Calculated properties

amorphous SiO2 with 4.1 OH per nm², band of the antisymmetric Si-O stretch of O bonded to two Si (one mode per cell) at the reacting site after the step O-H* + SiMe3(NEt2) → O-SiMe2(NEt2)* + CH4, 1.5 nm² cell; DFT-PBEsol (remark: one small patch, and a learned potential made the glass; the product may have lower forms); average bond length for the stretching mode: 1.627 angstrom